Calculated properties

r2SCAN+SOC predicts that BaPdP (P2<sub>1</sub>/c) has a hole-band spin splitting of 0.00 meV, a valence-band spin-splitting coefficient α of 0.00 eV Å, a conduction band spin-splitting energy of 0.00 meV and a linear spin-splitting coefficient of the conduction band of 0.00 eV Å. r2SCAN+rVV10 gives La3GeTe2 (Immm) an atomic volume of 33 Å³ per atom. r2SCAN+rVV10 gives AgVTe4 (C2/m) an E<sub>form</sub> of -0.2 eV atom⁻¹. r2SCAN+rVV10 predicts that Cs<sub>4</sub>P<sub>3</sub> (Cmcm) has an electron mass parallel to the c-axis of 3.7 m0 and a m<sub>e</sub>*[100] of 4.4 m0.